crystal; case; method; remark; result
the gas-phase dissociative electron attachment e⁻ + CH2=CMeCOOMe → CH3C(CH2)CO2⁻ + CH3; parent molecule: methyl methacrylate; r2SCAN-D4//ωB97X-D3(BJ); not checked against measurements; thermochemical onset at 0 K 0.15 eV
Ge-Ge bond breaking by HF in aqueous germanium etching (cluster model Ge(GeH₃)₃-GeH₃); 3 further explicit waters, etchant at 1 mol/L, direct path with no adduct; ωB97M-V/SMD//B3LYP-D4; "this method missed its lab check; the change with temperature is unreliable; ωB97M-V's barriers for Ge and SiGe are far above those from measured etch rates"; "activation free energy at 80 °C (largest rise from the reactants or any earlier minimum) 184.6 kJ/mol; log₁₀(k_TST/s⁻¹) per bond (80 °C, [etchant] = 1 M) -14.4"
the Σ11 (113)[1-10] symmetric tilt grain boundary in diamond-cubic Si; -; r2SCAN; not checked against measurements; "grain boundary energy per unit area 0.454 J/m2; excess volume normalized by grain boundary area 0.49 Å"
adlayer of atomic H on Al/Cu-terminated θ-CuAl2(101); 1.41 nm² cell; harmonic free energies on r2SCAN+rVV10//rev-vdW-DF2; "not checked against measurements; rough, and ignores reactions"; "thermodynamic equilibrium coverage (T = 200 °C, p = 10 Pa H₂) 0.0 per nm²; thermodynamic equilibrium coverage (T = 300 °C, p = 10 Pa H₂) 0.0 per nm²; thermodynamic equilibrium coverage (T = 400 °C, p = 10 Pa H₂) 0.0 per nm²"
AlSb; Al-site Cu (Cu_Al), charge -2, no free-carrier scattering, 1e20 defects/cm³; r2SCAN + T-matrix and Boltzmann transport; "this method missed its lab check on dopants that give free carriers; the defect's scattering is probably a little low"; "suppression of the phonon thermal conductivity at room temperature 43 %; excess thermal resistivity at room temperature 12 m K/kW"
the gas-phase dissociative electron attachment e⁻ + Zn(Me-amd)2 → Zn(Me-amd) + Me-amd⁻; Me-amd: N,N'-dimethylacetamidinato; ωB97M-V//ωB97X-D3(BJ); not checked against measurements; thermochemical onset at 0 K 2.02 eV
parallel bilayer of H-WTe2 on H-MoTe2 in AbA AbA stacking; sites lettered from the bottom, anions in capitals, strained to a common lattice; optB86b-vdW; not checked against measurements; electrostatic potential jump from the vacuum below to the vacuum above 20.9 mV
reaction cyclo[CH(Si)CHCHCHCH]* → (Cp)* + Si* on Sc/Si-terminated ScSi(010) (axes c < a < b); -; harmonic transition-state theory on r2SCAN+rVV10//rev-vdW-DF2; "the same calculation in rev-vdW-DF2 missed its lab check on barriers; the program warned about an electronic state; the saddle has no imaginary mode on a rigid slab"; log10 of the site-normalized backward rate constant in s⁻¹ at unit coverages, 300 °C -3.0
SiICH₂CHCH₂ adsorbed on Si-terminated IrSi(011) (axes b < a < c); -; rev-vdW-DF2; -; "adsorbate net charge from Bader charge analysis 0.03 e; adsorption-induced work function change at a coverage of one adsorbate per 1.57 nm² -0.41 eV; largest harmonic frequency of the adsorbed species 2998 cm⁻¹"
surface dissociation step Ti(NH)F₃* + * → TiNF₃* + H* on N/Ti-terminated TiN(100); -; rev-vdW-DF2; this method missed its lab check; forward activation barrier from the adsorbed reactant 1.44 eV
adsorbed CCHCHCHC on Mo(110); -; r2SCAN+rVV10//rev-vdW-DF2; the same calculation in rev-vdW-DF2 missed its lab check; formation energy relative to CH₄(g) and H₂(g) 4.17 eV
plasma-free, thermal ALD of TiSi₂ on the Si-terminated (111) face of its C54 polymorph, dosing TiF₄ before SiH₄; doses: 10 Pa for 2 s then 100 Pa for 10 s, with 5 s purges; a mean-field microkinetic model on optB88-vdW//rev-vdW-DF2 (worse than guessing on published processes); "this model missed its lab check; some by-products' volatility is assumed; saturation is unsure, as dense layers rebuild the surface; no growth of TiSi2; that may be false, as this functional puts deposition too far uphill; not yet steady"; "net areal density of Si atoms added per cycle at 100 °C 0.00 atoms/nm²; net areal density of Ti atoms added per cycle at 100 °C 0.00 atoms/nm²"